DFT results

DFT (r2SCAN) predicts that an O atom (bonded to 1 In and 2 Ga; 3.44 Å from the defect) at an O vacancy with one H 2.7 Å away (charge -1; as H on metal; the missing O was bonded to 1 Ga and 2 Zn; the metals nearest to the vacant site are Ga at 1.4 Å, Zn at 1.8 Å, Ga at 2.9 Å, Zn at 3.4 Å and Ga at 3.7 Å) in a-InGaZnO4 (low density, 5.53 g/cc) (remark: such values missed their lab check; a learned potential made the glass; metals trap two of the electrons, and in HSE06 such forms are almost never as stable as charge +1) has a ¹⁷O QCC (C_Q) of 5.38 MHz and an EFG asymmetry parameter η of 0.13.